Simulation summary

Formula & Space group & Theory & Result & experiment \\
\hline
Pa$_{2}$IrAl$_{3}$ & P6$_{3}$/mmc & DFT-r2SCAN & calculated density 10.87 g/cc; energy above the convex hull of competing phases 13 meV/atom; cohesive energy of the solid 5.75 eV atom⁻¹; density of states at the Fermi energy 0.48 per eV per atom & - \\
BaO & F$\bar{4}$3m & DFT-r2SCAN & calculated density 4.90 g/cc; energy above the convex hull of competing phases 95 meV/atom; cohesive energy of the solid 5.10 eV atom⁻¹ & BaO (Fm-3m): cohesive energy 5.09 eV per atom; BaO (rock salt, Fm-3m): density 5.992 g/cm³ (298 K, X-ray density) \\
LaMgGaTe4 & Pnma & r²SCAN+rVV10 & calculated density 5.11 g/cc; energy above the convex hull of competing phases 82 meV/atom; cohesive energy of the solid 3.76 eV atom⁻¹ & - \\
CuAsSe$_{2}$ & P3m1 & r²SCAN+rVV10 & calculated density 5.92 g/cc; cohesive energy of the solid 3.24 eV atom⁻¹ & - \\